First-principles data

crystal & space group & case & functional & remark & ΔE$_{f}$ [eV] \\
\hline
Cd3ZnTe4 & P3m1 & neutral Zn vacancy, 32-atom cell, from the pure elements & DFT (PBE) & - & 2.25 \\
Ga3AlO6 & Cm & neutral O vacancy (site 6 of 6), 30-atom cell, from the pure elements & DFT (PBE) & doubtful: it includes the strain energy of another functional's geometry & 4.56 \\